compound & case & functional & remark & result \\
\hline
CH3C(O)CHC(CH2)O* on NiSi(010) (Ni/Si termination, cell with b < a < c) & - & rev-vdW-DF2 & - & net Bader charge of the adsorbate -1.94 e; ΔΦ_ads at an area of 1.16 nm² per adsorbate -0.67 eV; highest harmonic vibrational frequency of the adsorbate 3082 cm-1 \\
Rh(CH3NC(CH3)NCH2)(CO)2 surface species on the (111) facet of Rh & - & rev-vdW-DF2 & a bond is so stretched that an adsorbate may be little more than its pieces; a ligand is bound by another atom than usual & net Bader charge of the adsorbate -0.61 e; ΔΦ_ads at an area of 1.57 nm² per adsorbate -0.55 eV; highest harmonic vibrational frequency of the adsorbate 3028 cm-1 \\
SiClF2(ads) on PtSi(011) (b < a < c setting) with outermost Si layer & - & rev-vdW-DF2 & - & net Bader charge of the adsorbate -0.20 e; ΔΦ_ads at an area of 1.58 nm² per adsorbate 0.23 eV; highest harmonic vibrational frequency of the adsorbate 891 cm-1 \\
B2H6 adsorbed on hydroxylated monoclinic ZrO2(-111), with 4.5 bridging OH per nm² & coverage 0.75 per nm², intact & r2SCAN+rVV10 & at best metastable, as a reacted form is lower in r2SCAN+rVV10 & net Bader charge of the adsorbate 0.00 e; VL shift upon adsorption -0.09 eV \\
Ti(CH3)2Cl2 adsorbed on Al-terminated Al3Ti(110) & - & rev-vdW-DF2 & - & net Bader charge of the adsorbate -1.72 e; ΔΦ_ads at an area of 1.4 nm² per adsorbate -0.07 eV; highest harmonic vibrational frequency of the adsorbate 2994 cm-1 \\
O2/(2×2)-O/Ru(0001) with a quarter monolayer of hcp-site O & non-dissociative adsorption, θ = 0.99 nm⁻² & r2SCAN+rVV10 & at best metastable, as a reacted form is lower in r2SCAN+rVV10 & net Bader charge of the adsorbate -0.87 e; change in surface work function due to the adsorbate 0.35 eV; adsorbate magnetic moment, Hirshfeld spin analysis, magnitude 0.00 μ_B \\
Mo((CH3)3CN) adsorbed on Mo/Si-terminated tetragonal MoSi2(110) & - & rev-vdW-DF2 & - & net Bader charge of the adsorbate -0.35 e; ΔΦ_ads at an area of 1.25 nm² per adsorbate -0.82 eV; highest harmonic vibrational frequency of the adsorbate 3011 cm-1 \\
OH adsorbed on Mo(110) precovered with 5.3 Br per nm² & 1.12 nm² cell & rev-vdW-DF2 & - & net Bader charge of the adsorbate -0.62 e; ΔΦ (after minus before adsorption) -0.26 eV; highest harmonic vibrational frequency of the adsorbate 3607 cm-1 \\